Simulation summary

formula & case & functional & remark & switching barrier E$_{b}$ [meV per formula unit] \\
\hline
ZrO$_{2}$ (polar orthorhombic Pca2₁) doped with Be on 3.12% of the cation sublattice and charge-balanced by vacancies on 1.56% of O sites & biaxially strained (+2%) (111) film, single Zr$_{31}$BeO$_{63}$ SQS, coherent polarization reversal by exchange of the polar and nonpolar spacer layers & HSE06 on r2SCAN+rVV10 geometries & not checked against measurements & 26.1 \\